{"formula": "Li–Ta pair (neutral atoms, isolated)", "case": "lowest electronic state found, relative to the separated-atom limit", "xc": "scalar-relativistic ωB97M-V", "remark": "not checked against measurements; lacks spin-orbit coupling, which matters here", "interaction energy at a separation of 0.7 Å [eV]": 121.8, "interaction energy at a separation of 0.8 Å [eV]": 75.60, "interaction energy at a separation of 0.9 Å [eV]": 47.51, "interaction energy at a separation of 1 Å [eV]": 29.97, "interaction energy at a separation of 1.1 Å [eV]": 19.03, "interaction energy at a separation of 1.2 Å [eV]": 12.26}
{"formula": "K–Mo pair (neutral atoms, isolated)", "case": "lowest electronic state found, relative to the separated-atom limit", "xc": "scalar-relativistic r2SCAN", "remark": "not checked against measurements", "interaction energy at a separation of 0.25 Å [eV]": 8527.5, "interaction energy at a separation of 0.3 Å [eV]": 5641.1, "interaction energy at a separation of 0.35 Å [eV]": 3922.0, "interaction energy at a separation of 0.4 Å [eV]": 2716.7, "interaction energy at a separation of 0.45 Å [eV]": 1941.9, "interaction energy at a separation of 0.5 Å [eV]": 1432.8}